Computed values

Within revTPSS, the Ca-Ni-In compound CaNiIn5 (P4/mmm, no. 123) is found to have a density of 7.26 g/cm³ and a states at Fermi level of 0.37 per eV per atom.
cubic perovskite SrCoO3 (Pm-3m) was studied in DFT-r2SCAN, where its density equals 5.88 g/cm³, its energy above competing phases equals 95 meV/atom, its cohesive energy equals 4.95 eV/atom and its states at Fermi level equals 0.52 per eV per atom. Measurements on it find a density of 5.605 g/cm³ (perovskite, from unit-cell volume).
Within r²SCAN+rVV10, the thorium arsenide ThAs (Fm-3m, no. 225) is found to have a density of 9.46 g/cm³, a cohesive energy of 6.28 eV/atom and a states at Fermi level of 0.638 per eV per atom.
Ruddlesden-Popper Sr2TiO4 (I4/mmm, no. 139) was studied in DFT-r2SCAN, where its density equals 5.00 g/cm³ and its energy above competing phases equals -11 meV/atom. When it is measured, the density is 4.7 g/cm³.
Within r²SCAN+U, Ca2NiTeO6 (P21/c) is found to have a density of 5.18 g/cm³ and an energy above competing phases of -15 meV/atom.
Within DFT-r2SCAN, fcc Ir is found to have a density of 22.47 g/cm³, an energy above competing phases of 0 meV/atom, a cohesive energy of 7.12 eV/atom and a states at Fermi level of 0.87 per eV per atom. Experimentally, it has a density of 22.4 g/cm³ (fcc, 293 K) and a cohesive energy of 165 kcal/mol (298 K).
Within DFT-r2SCAN, the hafnium titanium antimonide HfTiSb (Pnma, no. 62) is found to have a density of 9.55 g/cm³, an energy above competing phases of -39 meV/atom, a cohesive energy of 5.12 eV/atom and a states at Fermi level of 0.55 per eV per atom.
the cobalt copper germanide Co2CuGe2 (Pmma, no. 51) was studied in DFT-r2SCAN, where its density equals 8.63 g/cm³, its energy above competing phases equals 24 meV/atom, its cohesive energy equals 4.27 eV/atom and its states at Fermi level equals 0.41 per eV per atom.
Within DFT-r2SCAN, the potassium cadmium fluoride K6CdF8 (Fm-3m, no. 225) is found to have a density of 2.83 g/cm³, an energy above competing phases of 3 meV/atom and a cohesive energy of 3.72 eV/atom.
Within DFT (LDA), the sodium palladium hydride NaPd3H2 (Cmmm, no. 65) is found to have a density of 8.83 g/cm³, an energy above competing phases of -18 meV/atom and a states at Fermi level of 0.27 per eV per atom.
Within DFT-r2SCAN, the cobalt silicide Co2Si3 (Pcca, no. 54) is found to have a density of 5.73 g/cm³, an energy above competing phases of 243 meV/atom, a cohesive energy of 4.88 eV/atom and a states at Fermi level of 0.44 per eV per atom.
Within DFT-r2SCAN, the Co-Pd compound CoPd4 (I4/mmm, no. 139) is found to have a density of 11.31 g/cm³, an energy above competing phases of 6 meV/atom, a cohesive energy of 4.24 eV/atom and a states at Fermi level of 0.93 per eV per atom.
the Mg-Au-Ga compound MgAuGa (P-62m, no. 189) was studied in DFT-r2SCAN, where its density equals 9.11 g/cm³, its energy above competing phases equals -34 meV/atom, its cohesive energy equals 3.11 eV/atom and its states at Fermi level equals 0.27 per eV per atom.
Within DFT-r2SCAN, the bismuth scandium oxide BiScO4 (Cmmm, no. 65) is found to have a density of 6.83 g/cm³, an energy above competing phases of 22 meV/atom and a cohesive energy of 5.08 eV/atom.
Within DFT-r2SCAN, chalcopyrite-ordered GaSb0.5As0.5 is found to have a density of 5.44 g/cm³, an energy above competing phases of 17 meV/atom and a cohesive energy of 3.10 eV/atom.
AgIn3Sb2Te2 (Fmm2, no. 42) (without spin polarization) was studied in DFT-r2SCAN, where its density equals 5.66 g/cm³ and its cohesive energy equals 2.74 eV/atom.
Within r²SCAN+rVV10, Ga2SnGeS6 (Fdd2) is found to have a density of 3.68 g/cm³, an energy above competing phases of 48 meV/atom and a cohesive energy of 3.80 eV/atom. As measured, it has a density of 3.651 g/cm³ (orthorhombic, calculated from X-ray cell).
Within DFT-r2SCAN, Ni13Ga9 (C2/m) is found to have a density of 8.78 g/cm³, an energy above competing phases of -5 meV/atom, a cohesive energy of 4.29 eV/atom and a states at Fermi level of 0.45 per eV per atom.
Within DFT-r2SCAN, the chromium aluminum carbide Cr3AlC2 (P63/mmc, no. 194) is found to have a density of 5.26 g/cm³, an energy above competing phases of 36 meV/atom, a cohesive energy of 4.94 eV/atom and a states at Fermi level of 0.59 per eV per atom.
Ca4HgO5 (C2/m) was studied in DFT-r2SCAN, where its density equals 5.28 g/cm³, its energy above competing phases equals 56 meV/atom and its cohesive energy equals 4.94 eV/atom.
TlFe3(SO4)2(OH)6 (R-3m, no. 166) was studied in r²SCAN+U, where its density equals 4.00 g/cm³ and its energy above competing phases equals -13 meV/atom.
Mg2SiO4 (Cmc21, no. 36) was studied in DFT-r2SCAN, where its density equals 3.85 g/cm³, its energy above competing phases equals 208 meV/atom and its cohesive energy equals 5.65 eV/atom. Experiment gives Mg2SiO4 (forsterite, Pnma) a density of 3.2 g/cm³.
Within DFT-r2SCAN, the Fe-Co-Al compound Fe2CoAl (Immm, no. 71) is found to have a density of 6.94 g/cm³, an energy above competing phases of 51 meV/atom, a cohesive energy of 4.65 eV/atom and a states at Fermi level of 0.57 per eV per atom.
TiNiCu (I4mm) was studied in DFT-r2SCAN, where its density equals 7.46 g/cm³, its energy above competing phases equals -23 meV/atom, its cohesive energy equals 4.72 eV/atom and its states at Fermi level equals 0.43 per eV per atom.
Within DFT-r2SCAN, ordered ScSe0.25S0.75 (Cmmm, no. 65) is found to have a density of 4.01 g/cm³, an energy above competing phases of 32 meV/atom, a cohesive energy of 5.48 eV/atom and a states at Fermi level of 0.46 per eV per atom.
Within DFT-r2SCAN, the potassium cobalt oxide K10Co4O9 (P1, no. 1) is found to have a density of 2.94 g/cm³, an energy above competing phases of 11 meV/atom and a cohesive energy of 3.65 eV/atom.
the Fe-Ni-Pt compound FeNiPt2 (P4/mmm, no. 123) was studied in DFT-r2SCAN, where its density equals 15.50 g/cm³, its energy above competing phases equals -25 meV/atom, its cohesive energy equals 5.46 eV/atom and its states at Fermi level equals 0.54 per eV per atom. Experimentally, it has a density of 15.39 g/cm³ (ferronickelplatinum).
Within DFT-r2SCAN, Zn2Ge2Sb3P (C2) is found to have a density of 5.36 g/cm³, an energy above competing phases of 40 meV/atom and a cohesive energy of 2.80 eV/atom.
Within optB86b-vdW, the Au-Be compound Au2Be (I4/mmm, no. 139) is found to have a density of 15.58 g/cm³, an energy above competing phases of -8 meV/atom and a states at Fermi level of 0.25 per eV per atom.
cubic BaSnO3 (Pm-3m) was studied in DFT-r2SCAN, where its density equals 7.16 g/cm³, its energy above competing phases equals -36 meV/atom and its cohesive energy equals 5.23 eV/atom. Experimentally, it has a density of 7.23 g/cm³ (cubic, calculated from lattice constant).
Within DFT-r2SCAN, Cu3TiSe4 (P-43m) is found to have a density of 5.16 g/cm³, an energy above competing phases of -17 meV/atom, a cohesive energy of 3.95 eV/atom and a states at Fermi level of 1.10 per eV per atom.
Within r²SCAN+U, Ni5GeO4(BO3)2 (Pnma, no. 62) is found to have a density of 5.46 g/cm³ and an energy above competing phases of -25 meV/atom.